DFT results

crystal	space group	system	functional	remark	isotropic on-site force constant of W [eV/Å²]
zinc blende Ge0.5Si0.5	No. 216	substitutional W impurity at the Si site, ordered supercell, q = 0, 2 unpaired spins	PBEsol	from a small supercell, whose images affect the defect strongly	15.8